- LiNbO3-type ZnTiO3 (R3c), face: (1 1 0), atoms: as cut: a search for surface states (r2SCAN) calculated gap at the face 2.07 eV
- HgInPSe (R3m): a search for surface states (r2SCAN+rVV10) calculated gap at the face 0.24 eV
- Ba2Si5N8 (Pmn21): a search for surface states (r2SCAN) calculated gap at the face 2.65 eV
- CuAu-ordered AlGaAs2 (No. 115), face: (1 1 2): a search for surface states (r2SCAN+rVV10) calculated gap at the face 1.25 eV